amorphous HfO2 with 6.7 F per nm², reaction [C4H9S]* + MoO2Cl2 → Cl* + [C4H9S]MoO2Cl at a full inhibitor layer of butanethiol (bound by BuSH + F* → C4H9S* + HF; 4.2 per nm²), 1.19 nm² cell, gas at 10 Pa; transition-state theory on HSE06-D3(BJ)//r²SCAN+rVV10 (remark: not checked against measurements; an unconfirmed saddle; one patch of a glass that a learned potential made; the slab has a lower form; with estimated vibrations); log10 of the net rate per site in s⁻¹, ignoring competing reactions (250 °C): 1.2; log10 of the net rate per site in s⁻¹, ignoring competing reactions (400 °C): 2.2; log10 of the net rate per site in s⁻¹, ignoring competing reactions (550 °C): 2.8
clean W(110) surface, reaction [C3H2N2]H* + MoCl5 → [C3H2N2]MoCl4* + HCl at a full inhibitor layer of imidazole (bound by imidazole → C3H3N2* + ½ H2; 6.1 per nm²), in-plane cell area 1.48 nm², pressure of the gas 10 Pa; transition-state theory on r²SCAN+rVV10 (remark: not checked against measurements; each molecule is taken to wait as the bound ion; from a constrained structure, not a true saddle; the adsorbed precursor is ionized, so this holds only at about one per cell; with estimated vibrations); log10 of the net rate per site in s⁻¹, ignoring competing reactions (250 °C): -6.8; log10 of the net rate per site in s⁻¹, ignoring competing reactions (400 °C): -2.8; log10 of the net rate per site in s⁻¹, ignoring competing reactions (550 °C): -0.2
(101)-oriented α-cristobalite SiO2 with single ≡Si–OH groups at a surface concentration of 4.9 nm⁻², reaction Ru(tmm)(CO)3 → Ru(tmm)(CO)2* + CO (Ru(tmm)(CO)3 = tricarbonyl(trimethylenemethane)ruthenium) at a full inhibitor layer of (dimethylamino)trimethylsilane (bound by SiMe3(NMe2) + H* → SiC3H9* + C2H7N; 2.5 per nm²), in-plane cell area 1.63 nm², pressure of the gas 10 Pa; transition-state theory on ωB97M-V//r²SCAN+rVV10 (remark: not checked against measurements; with estimated vibrations); log10 of the net rate per site in s⁻¹, ignoring competing reactions (150 °C): -23.0; log10 of the net rate per site in s⁻¹, ignoring competing reactions (250 °C): -18.6; log10 of the net rate per site in s⁻¹, ignoring competing reactions (350 °C): -15.6
clean Cu(110) surface, reaction MoO2Cl2 → MoO2Cl* + Cl*, in-plane cell area 1.08 nm², pressure of the gas 10 Pa; transition-state theory on r²SCAN+rVV10 (remark: this method missed its lab check on sticking probabilities; a structure isn't fully relaxed; an upper limit; no saddle was found); log10 of the net rate per site in s⁻¹, ignoring competing reactions (150 °C): 4.3; log10 of the net rate per site in s⁻¹, ignoring competing reactions (250 °C): 4.2; log10 of the net rate per site in s⁻¹, ignoring competing reactions (350 °C): 4.2; log10 of the net rate per site in s⁻¹, ignoring competing reactions (450 °C): 4.1
bare TiN(100), reaction WCl5 → WCl4* + Cl* at a full inhibitor layer of bis(dimethylamino)dimethylsilane (bound by SiMe2(NMe2)2 → SiC4H12N* + C2H6N*; 1.1 per nm²), 1.78 nm² cell, gas at 10 Pa; transition-state theory on rev-vdW-DF2//r²SCAN+rVV10 (remark: not checked against measurements; a higher saddle may lie on the way; its electronic state is in doubt; no saddle was found; the product can fall back, so it assumes a further step that takes 1 s; the products lie above the transition state; with estimated vibrations); log10 of the net rate per site in s⁻¹, ignoring competing reactions (250 °C): -8.0; log10 of the net rate per site in s⁻¹, ignoring competing reactions (400 °C): -6.2; log10 of the net rate per site in s⁻¹, ignoring competing reactions (550 °C): -5.3
clean Ru(0001) surface, reaction HfCl4 → HfCl3* + Cl* at a full inhibitor layer of benzenethiol (bound by PhSH → C6H5S* + ½ H2; 1.9 per nm²), less one molecule per cell,, in-plane cell area 1.57 nm², pressure of the gas 10 Pa; transition-state theory on optB88-vdW//r²SCAN+rVV10 (remark: not checked against measurements; the product can fall back, so it assumes a further step that takes 1 s; with estimated vibrations); log10 of the net rate per site in s⁻¹, ignoring competing reactions (150 °C): -2.5; log10 of the net rate per site in s⁻¹, ignoring competing reactions (250 °C): -1.9; log10 of the net rate per site in s⁻¹, ignoring competing reactions (350 °C): -1.5